PBEsol predicts that Si: silicon with 1 F, 3 Si and 1 H added, in charge state +2, structure 43d73c has an energy change from the start of 1.06 eV.